compound; symmetry; case; theory; work function [eV]
WNbO₄(010) surface; Cmmm, No. 65; 7.0 Å thick film; DFT-PBEsol; 5.27
MoGeSi(100) surface; I4mm, No. 107; 6.6 Å thick film; DFT-PBEsol; 4.71